DFT results

[r2SCAN] Lu₂SrO₄ (space group Fd3̄m, #227), with the lattice vectors of CaLu₂O₄: average nearest-neighbor distance = 2.224 Å, average nearest-neighbor distance at the 4-coordinate Sr site = 2.318 Å